## MgHgS₂(100) surface in #33, 10.6-Å-thick slab
r2SCAN results
ionization energy: 6.30 eV

## ZrV2O7 in Pa-3
r2SCAN+rVV10 results
heat of formation: -2.89 eV atom⁻¹

## AcPtI, neutral I_Pt in a sheet, cell size N_atoms = 24
GAM results
max. atomic spin moment ms: 0.050 μ_B

## Ca₂Au₃Bi in #191, Ti_Ca (next to 12 Au and 2 Ca), 1 in every 12 substituted
r2SCAN+D3(BJ) results
remark: doubtful
mean density of states in a window of roughly ±0.4 eV centred on EF: 0.326 states/eV per atom
net spin magnetic moment per cell: 1.161 μ_B

## CaNb₂Ru₃ in #123, Zr_Nb, 1 in every 8 substituted
HISS results
mean density of states in a window of roughly ±0.4 eV centred on EF: 0.154 states/eV per atom

## Zr₂Te(100) surface in #12, 22.8-Å-thick slab
vdW-DF3-opt1 results
mean density of states in a window of roughly ±0.2 eV centred on EF: 0.940 states/eV per atom

## Co₃Cu(11-20) surface in #166, 7.4-Å-thick slab
HISS results
remark: doubtful: the cells may be in different spin or electronic states, so their differences needn't come from the stated change
work function φ: 4.32 eV

## SrPd₆Sb₄ in #187, K_Sr, 1 in every 6 substituted
PET-OMat-S (machine-learned potential) results
substitution energy E_sub: 1.50 eV